With r2SCAN+rVV10, we obtain for the trigonal SrSbAsO6(11-20) surface [P312] (slab thickness = 5.1 Å) an ionization potential of 6.6 eV.
With PBEsol, we obtain for the orthorhombic CuRbO2(100) surface [Cmcm] (slab thickness = 4.9 Å) an ionization potential of 3.0 eV.